First-principles data

1. Y2InN3 (I4/mmm), neutral nitrogen vacancy (next to 4 In and 2 Y), 30 atoms/cell: PBEsol mean outward shift of the defect site's first shell of neighbours 0.021 Å, largest shift of a host atom 0.130 Å
2. fergusonite LaNbO4 (C2/c), neutral O vacancy, 24-atom cell: PBEsol mean outward shift of the defect site's first shell of neighbours -0.066 Å, largest shift of a host atom 0.181 Å
3. cubic cadmium selenide (F-43m), neutral selenium vacancy, 32 atoms/cell: PBE mean outward shift of the defect site's first shell of neighbours -0.304 Å, largest shift of a host atom 0.645 Å
4. In3Sb2As (P21), neutral antimony vacancy (site 2 of 2), 24 atoms/cell: PBE mean outward shift of the defect site's first shell of neighbours -0.058 Å, largest shift of a host atom 0.787 Å
5. ordered SnS1.5Te0.5 (P3m1), neutral sulfur vacancy (site 3 of 3), 24 atoms/cell: PBE+D3(BJ) mean outward shift of the defect site's first shell of neighbours 0.014 Å, largest shift of a host atom 0.696 Å
6. hexagonal cesium nickel trifluoride (P63/mmc), neutral nickel vacancy, 30 atoms/cell: PBEsol mean outward shift of the defect site's first shell of neighbours 0.344 Å, largest shift of a host atom 0.427 Å
7. α-Ga4GeO8, neutral oxygen vacancy (next to 2 Ga and 1 Ge), 26 atoms/cell: PBE mean outward shift of the defect site's first shell of neighbours -0.019 Å, largest shift of a host atom 0.196 Å
8. silicon dioxide (I4/mcm), neutral oxygen vacancy, 24 atoms/cell: rev-vdW-DF2 mean outward shift of the defect site's first shell of neighbours -0.049 Å, largest shift of a host atom 0.085 Å